First-principles data

Crystal & Symmetry & System & Functional & Shortest H–Cd separation, defect charge +1 [Å] & off-center displacement of H (charge state +1) [Å] & Shortest H–Cd separation, defect charge -1 [Å] & off-center displacement of H (charge state -1) [Å] \\
\hline
wurtzite CdS & P63mc & H on S's site & DD-RSH-CAM & 1.96 & 0.64 & 1.82 & 1.69 \\